When Hg₃Tl₇ (P6₃mc, no. 186) is calculated with r2SCAN, the smallest principal plasma frequency is 3.01 eV, the ħω_p (largest principal component) is 3.94 eV, the vF (rms) is 5.72 10⁵ m/s, the ρ0λ is 26.8 10⁻¹⁶ Ω m², the ρ0λ along the optimal transport axis is 20.1 10⁻¹⁶ Ω m² and the resistivity scaling figure of merit ρ0 × λ (worst axis) is 32.2 10⁻¹⁶ Ω m².